According to r²SCAN+D3, amorphous S0.63Sb0.24Ge0.13 (remark: a learned potential made the glass) has a per-atom formation energy of -0.255 eV per atom.

At the r²SCAN+D3 level, amorphous Se0.368S0.277As0.24Si0.115 (remark: a learned potential made the glass) shows a per-atom formation energy of -0.213 eV per atom.

According to DFT (r2SCAN), amorphous Al40.5Y30Si29.5 oxide (remark: a learned potential made the glass) has a per-atom formation energy of -3.272 eV per atom.

At the r²SCAN+D3 level, amorphous S0.525Ge0.325Ga0.15 (remark: a learned potential made the glass) shows a per-atom formation energy of -0.359 eV per atom.

According to r²SCAN+D3, amorphous Si15Te85 (remark: a learned potential made the glass) has a per-atom formation energy of 0.0662 eV per atom.

At the DFT (r2SCAN) level, amorphous Mg0.61Al0.39O1.2 (remark: a learned potential made the glass) shows a per-atom formation energy of -2.918 eV per atom.

At the DFT (r2SCAN) level, amorphous silicon magnesium aluminum titanium oxynitride (Si0.35Mg0.34Al0.25Ti0.06O0.969N0.377) (remark: a learned potential made the glass) shows a per-atom formation energy of -2.431 eV per atom.

According to DFT (r2SCAN), amorphous Al0.63Mg0.29Ta0.08O1.44 (remark: a learned potential made the glass) has a per-atom formation energy of -3.043 eV per atom.

At the DFT (r2SCAN) level, amorphous tantalum silicon yttrium scandium oxynitride (Ta0.45Si0.35Y0.15Sc0.05O1.062N0.708) (remark: a learned potential made the glass) shows a per-atom formation energy of -2.272 eV per atom.

At the r²SCAN+D3 level, amorphous Te0.645As0.24Ge0.115 (remark: a learned potential made the glass) shows a per-atom formation energy of 0.0914 eV per atom.

According to r²SCAN+D3, a-As₂₄Si₁₁.₅Se₃₆.₈Te₂₇.₇ (remark: a learned potential made the glass) has a per-atom formation energy of -0.0749 eV per atom.

According to r²SCAN+D3, amorphous Ge18S67.2Se14.8 (remark: a learned potential made the glass) has a per-atom formation energy of -0.108 eV per atom.

At the r²SCAN+D3 level, amorphous S0.545Sb0.24Si0.115Ga0.1 (remark: a learned potential made the glass) shows a per-atom formation energy of -0.435 eV per atom.

According to DFT (r2SCAN), amorphous Al0.405Si0.335Y0.26O1.67 (remark: a learned potential made the glass) has a per-atom formation energy of -3.243 eV per atom.

At the DFT (r2SCAN) level, amorphous silicon aluminum oxynitride (Si0.595Al0.405O1.263N0.356) (remark: a learned potential made the glass) shows a per-atom formation energy of -2.516 eV per atom.

At the r²SCAN+D3 level, amorphous Ge26S74 (remark: a learned potential made the glass) shows a per-atom formation energy of -0.200 eV per atom.